Calculated properties

Within PBEsol with a finer k-mesh on r²SCAN+rVV10 geometries, a shorted HfO2 FeCAP (Pca21 phase, (001) orientation) with RuAl(110) on both sides (8 cation planes thick, CsCl-type RuAl strained to fit the film, abrupt single-domain model, polarization counted from cubic fluorite, polarized from bottom to top, with one O moved from the film's outermost layer into the electrode at the bottom interface, one per 79 Å², neutral cell) (remark: the same calculation in r2SCAN+rVV10 missed its lab check) is found to have an energy change on moving that oxygen atom into the electrode of 2.25 eV.
Within PBEsol with a finer k-mesh on r²SCAN+rVV10 geometries, a shorted capacitor of polar (Pca21) HfO2 (001) between IrAl(110) electrodes (8 cation planes thick, CsCl-type IrAl strained to fit the film, abrupt single-domain model, polarization counted from cubic fluorite, polarized from bottom to top, with one O moved from the film's outermost layer into the electrode at the bottom interface, one per 79 Å², neutral cell) (remark: the same calculation in r2SCAN+rVV10 missed its lab check) is found to have an energy change on moving that oxygen atom into the electrode of 3.24 eV.
an orthorhombic (Pca2_1) Hf0.5Zr0.5O2(001) ferroelectric capacitor with Nb-terminated NbN(111) electrodes at zero bias (8 cation planes thick, ordered alloy, rock-salt NbN strained to fit the film, abrupt single-domain model, polarization counted from cubic fluorite, polarized from bottom to top, with one O moved from the film's outermost layer into the electrode at the bottom interface, one per 79 Å², neutral cell) was studied in r²SCAN+rVV10 (remark: this method missed its lab check; an electrode reconstructed; the defect may be spread over several sites), where its energy change on moving that oxygen atom into the electrode equals 0.60 eV.
Within r²SCAN+rVV10, a shorted ZrO2 FeCAP (Pca21 phase, (001) orientation) with RuAl(110) on both sides (8 cation planes thick, CsCl-type RuAl strained to fit the film, abrupt single-domain model, polarization counted from cubic fluorite, polarized from bottom to top, with one O moved from the film's outermost layer into the electrode at the bottom interface, one per 80 Å², neutral cell) (remark: this method missed its lab check) is found to have an energy change on moving that oxygen atom into the electrode of 2.23 eV.